DFT results

Si, Si self-interstitial adjacent to substitutional Ge (Si_i–Ge_Si), charge -1, spin 1/2, about Cs symmetry, nucleus: Si with 4 Si at 2.34 to 2.36 Å, 5.05 Å from the atom with the most spin, mean of 2 alike by HSE06 (remark: probably depends on the cell's size; sensitive to the k-mesh) -> net unpaired spin inside the atomic Voronoi polyhedron 0.009 electrons, s-projected spin magnetization within the atom's PAW sphere 0.004 electrons, p contribution to the site's PAW-sphere spin magnetisation 0.001 electrons
monoclinic HfO2, B substituting for Hf (BHf), charge 0, spin 1/2, about C1 symmetry, nucleus: Hf with 7 O at 2.03 to 2.25 Å, 4.22 Å from the atom with the most spin by r2SCAN on HSE06 geometries -> net unpaired spin inside the atomic Voronoi polyhedron 0.008 electrons